Within DFT (r2SCAN), B substituting for Si near the interface between SiO₂ and Si(001) (depth in Si = 0.6 Å, relative to interface 1) (remark: one site in one model; the same calculation in HSE06 missed its lab check) is found to have a defect level (0/-1) above EV of silicon of 0.40 eV.

Within DFT (r2SCAN), interstitial H near the interface of HfO2 on Si(001) (0.1 Å into the amorphous HfO2 from interface 2, the lower (001) face of Si against HfO2, bonded to 2 Si at charge +1, bonded to 1 Si at charge -1) (remark: one site in one model; a metastable level in HSE06; its rebonding leaves an atom further out short of a bond; the same calculation in HSE06 missed its lab check) is found to have a defect level (+1/0) above EV of silicon of 0.34 eV.

Within hybrid DFT (HSE06), a Si vacancy near the HfSiO₄/Si(001) interface (in Si, 4.6 Å from interface 1 (upper Si(001) face in contact with HfSiO₄), site coordinated by 4 Si) (remark: one site in one model; one charge is only metastable; a nearby site is lower; a lower state of another sort isn't counted; not converged with the cell's size; this method missed its lab check) is found to have a defect level (+2/+1) above EV of silicon of -0.17 eV, a distance of the (+2/+1) trap level below EC of Si of 1.29 eV, a defect level (+2/+1) above EV of a-HfSiO₄ of 2.64 eV and a trap depth below the conduction band of amorphous HfSiO₄, +2/+1 transition of 3.26 eV.